Crystal & Case & Method & Remark & Negative base-10 logarithm of the acid dissociation constant at 25 °C \\
\hline
the aqueous equilibrium [Co(OH)(H2O)5]⁺ ⇌ [Co(OH)2(H2O)4] + H⁺ & - & LC-ωPBE-D3(BJ)/SMD//B3LYP-D4 with no outer waters and a literature proton hydration energy & the same calculation in ωB97M-V/SMD missed its lab check; the method's mean absolute error on like measurements is 4.1 log units & 14.1 \\
dissociation of aqueous C4H8NO4⁺ into H⁺ and C4H7NO4 & ligand, in any protonation state: iminodiacetate & PBE0-D3(BJ)/SMD//B3LYP-D4 with 12 explicit outer waters & the method's mean absolute error on like measurements is 1.6 log units & 0.0 \\
dissociation of aqueous C3H8NO2S⁺ into H⁺ and C3H7NO2S & ligand, in any protonation state: L-cysteinate & ωB97M-V/C-PCM//B3LYP-D4 with no outer waters and a literature proton hydration energy & the same calculation in ωB97M-V/SMD missed its lab check & 0.3 \\
aqueous equilibrium [LaCl(H2O)7]²⁺ + H2O ⇌ [LaCl(OH)(H2O)7]⁺ + H⁺ & - & ωB97M-V/C-PCM//B3LYP-D4 with no outer waters and a literature proton hydration energy & the same calculation in ωB97M-V/SMD missed its lab check & 6.2 \\